Computed values

Q: What does MACE-MPA-0 (machine-learned potential) give for rhombohedral Pb4N2BrI (R-3m, no. 166)?
A: The elastic constant C44 is 16.92 GPa, the Poisson's ratio (Hill average) is 0.366, the longitudinal speed of sound in a polycrystal is 2.834 km/s, the transverse speed of sound in a polycrystal is 1.302 km/s and the elastic Debye temperature is 147.5 K.